{"compound": "C15 ZrNi2", "system": "Ag_Ni, 1/16 substitution", "method": "PET-OMat-S (machine-learned potential)", "substitution energy [eV]": 1.39}